Computed values

When the transformation of C6H6* into CHCHCHCHCHCH* on rhodium (100) is calculated with RPBE//rev-vdW-DF2 (remark: not checked against measurements), the reaction energy relative to isolated adsorbed species, without coadsorbate interactions is 0.85 eV.
When the splitting of surface-bound Si2H6 into 2 surface-bound SiH3 fragments on molybdenum(321) with a pre-existing chlorine coverage of 7.2 atoms per nm² (A = 1.11 nm²) is calculated with rev-vdW-DF2 (remark: not checked against measurements; the layer rearranges into a higher form than its reference, and a lower one may exist; an adsorbed state may be short-lived; it may split as it lands), the reaction energy relative to isolated adsorbed species, without coadsorbate interactions is -2.73 eV.
We ran RPBE//rev-vdW-DF2 on the reaction SiH2I2* → SiHI2* + H* on Si-terminated PtSi(011) (axes b < a < c) precovered with 5.1 F per nm² (A = 1.58 nm²) (remark: not checked against measurements; it may split as it lands) and found that its reaction energy relative to isolated adsorbed species, without coadsorbate interactions is 0.58 eV.
We ran rev-vdW-DF2//r2SCAN+rVV10 on the reaction O-H* + O-Zr(OH)3* → (O)2Zr(OH)2* + H2O (condensation; following O-H* + ZrCl4 → O-ZrCl3* + HCl and then O-ZrCl3* + H2O → O-ZrCl2(OH)* + HCl and then O-ZrCl2(OH)* + H2O → O-ZrCl(OH)2* + HCl and then O-ZrCl(OH)2* + H2O → O-Zr(OH)3* + HCl; the grafted Zr is bonded to one O and one OH of the surface) on non-crystalline SiO2 bearing 4.1 surface OH groups per nm² (simulation cell of area 1.45 nm²) (remark: not checked against measurements; may be largely strain; one patch of a glass that a learned potential made) and found that its E(separated products) − E(initial state) is 0.45 eV, its ΔE_rxn to the adsorbed products, prior to product desorption is 0.00 eV and its desorption energy of the gas-phase product is 0.45 eV.
We ran RPBE//rev-vdW-DF2 on the bond-breaking step that turns adsorbed SiI2 into adsorbed SiI plus iodine adatom on Si/Ti-terminated Ti5Si3(0001) (remark: not checked against measurements; the program warned about an electronic state) and found that its reaction energy relative to isolated adsorbed species, without coadsorbate interactions is -0.81 eV.
We ran HSE06-D3(BJ)//r2SCAN+rVV10 on the reaction O-H* + O-In(NMe2)2* → (O)2In(NMe2)* + HNMe2 (later ligand exchange; following O-H* + In(NMe2)3 → O-In(NMe2)2* + HNMe2; the grafted In is bonded to two O of the surface) on hydroxylated bixbyite In2O3(111), with 3.4 bridging OH per nm² (1.78 nm² cell) (remark: not checked against measurements; other bonds change too) and found that its ΔE to the non-interacting products (reaction energy) is 2.30 eV and its desorption energy of the gaseous product is 2.24 eV.
When the reaction CH2OH* → HCHO* + H* on Al-terminated Ni2Al3(10-11) is calculated with rev-vdW-DF2 (remark: not checked against measurements), the reaction energy relative to isolated adsorbed species, without coadsorbate interactions is -0.86 eV.
We ran rev-vdW-DF2 on the decomposition of surface-bound HCOO to surface-bound HCO and oxygen adatom on Pt(111) (remark: not checked against measurements) and found that its reaction energy relative to isolated adsorbed species, without coadsorbate interactions is 0.76 eV.
We ran rev-vdW-DF2 on the reaction AlH(CH3)Cl* → AlH(CH3)* + Cl* on Al/Cu-terminated θ-CuAl2(101) (remark: this method puts whole depositions too far uphill) and found that its reaction energy relative to isolated adsorbed species, without coadsorbate interactions is 0.04 eV.
When CH3C(CH2)CH3* → CH3C(CH)CH3* + H* on the Al-terminated D0₂₃ ZrAl3(110) surface is calculated with r2SCAN+rVV10//rev-vdW-DF2 (remark: not checked against measurements), the reaction energy relative to isolated adsorbed species, without coadsorbate interactions is -0.05 eV.
When the etch step (*Si)3SiH + OH(g) → (*Si)3Si• + H2O(g) (OH• taking H) on (111) surface of silicon with every outermost atom terminated by a single hydrogen atom (in-plane cell area of 1.15 nm²) is calculated with r2SCAN+rVV10 (remark: not checked against measurements), the ΔE_rxn with reactants and products at infinite separation is -1.75 eV, the energy of reaction from infinitely separated reactants to surface-bound products prior to desorption is -1.90 eV and the desorption energy of the gas-phase product is 0.14 eV.
We ran rev-vdW-DF2//r2SCAN+rVV10 on the reaction O-Sn(NMe2)3* + O → O-SnO(NMe2)2* + NMe2 (ligand's substitution by a radical; following O-H* + Sn(NMe2)4 → O-Sn(NMe2)3* + HNMe2; the grafted Sn is bonded to one O and one OH of the surface) on hydroxylated rutile SnO2(110) at terminal and bridging OH coverages of 4.7 and 4.7 per nm² (surface supercell of 1.29 nm²) (remark: not checked against measurements; sensitive to the slab's thickness; the starting surface has a lower form) and found that its energy of the separated products relative to the separated reactants is -1.83 eV.